Computed values

Compound & Space group & Case & Functional & Volume [Å³/atom] \\
\hline
ordered Al$_{0.75}$In$_{0.25}$P & P$\bar{4}$3m & P-43m order & PBE & 22.1 \\